[DFT-LDA] Nb2Co3Al3 (space group P4mm): calculated Eg = 0.00 eV